When the reaction O-H* + Hf(NMe2)4 → O-Hf(NMe2)3* + HNMe2 (Hf(NMe2)4 = tetrakis(dimethylamido)hafnium) at a full inhibitor layer of 1-octanethiol (bound by OctSH + OH* → C8H17S* + H2O; 4.2 per nm²) on amorphous HfO2 with 6.7 OH per nm² (1.19 nm² cell, gas at 10 Pa) is calculated with transition-state theory on rev-vdW-DF2//r2SCAN+rVV10 (remark: not checked against measurements; from a constrained structure, not a true saddle; one patch of a glass that a learned potential made; the final products' energy is unknown; with estimated vibrations), the log10(r_net / s⁻¹) per site at 150 °C, competing reactions neglected is -63.4, the log10(r_net / s⁻¹) per site at 250 °C, competing reactions neglected is -52.3 and the log10(r_net / s⁻¹) per site at 350 °C, competing reactions neglected is -44.7.